Task: estimate the HSE06 result for trigonal Cl2INa3 (11-20) (space group P-3m1) (8.5 Å film).
Answer: E_vac − E_CBM 1.99 eV

Q: What does HSE06@PBE give for a 2D slab of monoclinic ordered InSe0.75S0.25 (space group Cm) (1 layer)?
A: The calculated E_gap is 2.38 eV.

Q: What does PBE+D3 give for SrZnAlSi2 (space group P3m1)?
A: The electronic DOS in a window of about ±0.2 eV centered on the Fermi energy is 0.373 states/eV per atom.

Task: estimate the PBEsol result for a neutral gallium-on-aluminum antisite in CuAu-ordered Ga0.5Al0.5N (32-atom cell).
Answer: mean outward relaxation of the nearest neighbours around the defect 0.048 angstrom and maximum atomic displacement in the host lattice 0.048 angstrom

Q: What does PBEsol give for the (101) surface of tetragonal Fe2B (space group I4/mcm) (4.8 Å film)?
A: The electronic DOS in a window of about ±0.2 eV centered on the Fermi energy is 0.833 states/eV per atom, the spin polarisation of the electronic states near the Fermi level is -44.30 % and the largest atomic spin magnetic moment is 2.379 μ_B.

Task: estimate the PBE result for germanium on the antimony site in orthorhombic LiSbZn (space group Pmmn) (under +0.5% of biaxial strain in the (100) plane, 25% Ge).
Answer: electronic DOS in a window of about ±0.4 eV centered on the Fermi energy 0.209 states/eV per atom

Q: What does PBEsol give for monoclinic BaF7HPbSr2 (space group Pm)?
A: The cell volume per atom is 17.1 Å3/atom.

Task: estimate the PBE result for Mn2CdSi (space group P4/mmm).
Answer: electronic DOS in a window of about ±0.4 eV centered on the Fermi energy 0.607 states/eV per atom, spin polarisation of the electronic states near the Fermi level -38.91 % and largest atomic spin magnetic moment 2.203 μ_B

Task: estimate the PBE0 result for tetragonal AsBiF10 (space group P4/m).
Answer: calculated E_gap 4.90 eV

Q: What does PBE give for MnP-type PdSi (010) (3.4 Å film)?
A: The calculated E_gap is 0.00 eV.
Experiment gives bulk PdSi (B31, Pnma) a band gap of 0 eV (a metal, no gap).

Q: What does PBE give for the (100) surface of CaMnFeP2 (space group I-4m2) (3.8 Å film) (remark: doubtful)?
A: The vacuum work function is 3.55 eV.

Task: estimate the rSCAN result for hexagonal HfSe (11-20) (space group P-6m2) (8.7 Å film).
Answer: electronic DOS in a window of about ±0.2 eV centered on the Fermi energy 0.506 states/eV per atom

Task: estimate the PET-MAD-S 1.6 (machine-learned potential) result for orthorhombic Al2As3Ga2Sb (space group Pmm2).
Answer: ΔEf -0.44 eV per atom

Q: What does HSE06@PBE give for the (100) surface of YTaO4 (space group I-4m2) (8.0 Å film)?
A: The calculated E_gap is 5.41 eV.
When bulk YTaO4 (phase not stated) is measured, the optical gap is 5.0 eV (luminescence excitation spectrum).

Task: estimate the PBEsol result for HfTiS2Se2 (space group P3m1).
Answer: calculated energy separation between the highest filled and lowest empty states 0.000 eV

Task: estimate the PBEsol result for tetragonal C2HfTa (space group P4/mmm).
Answer: electronic DOS in a window of about ±0.2 eV centered on the Fermi energy 0.267 states/eV per atom and mean Fermi velocity ⟨vF⟩ 8.044 10⁵ m/s

Task: estimate the HSE06@PBE result for Ga4Se3S (space group P3m1).
Answer: calculated widest gap in the density of states around EF 1.635 eV and calculated energy separation between the highest filled and lowest empty states 1.635 eV

Q: What does PBEsol give for the (100) surface of Sr2ZrTiO6 (space group I4/m) (11.2 Å film)?
A: The E_vac − E_CBM is 3.16 eV.

Q: What does PBE give for a neutral Sr vacancy (8-fold site) in Sr3Ir2O7 (space group Ccce) (48-atom cell, from the pure elements) (remark: doubtful: it includes the strain energy of another functional's geometry)?
A: The formation energy is 6.11 eV.

Q: What does PBE give for trigonal MgSSeZn (11-20) (space group P3m1) (4.0 Å film)?
A: The ⟨dNN⟩ is 2.339 angstrom, the z_max − z_min of the slab's atomic positions is 2.653 angstrom and the smallest interatomic separation is 2.275 angstrom.

Task: estimate the PBEsol result for tetragonal BaIn4 (100) (space group I4/mmm) (4.9 Å film).
Answer: γ_surf 0.62 J/m2

Q: What does LDA give for a 2D slab of rhombohedral ClY (space group R-3m) (2 layers)?
A: The total density of states (TDOS) at EF is 1.943 states/eV per atom.

Q: What does SCAN give for rhombohedral CdPbS2 (10-10) (space group R-3m) (4.6 Å film)?
A: The ionization potential is 5.39 eV.

Q: What does PBE give for C40 Si2Ta (0001) (6.6 Å film)?
A: The γ_surf is 2.33 J/m2.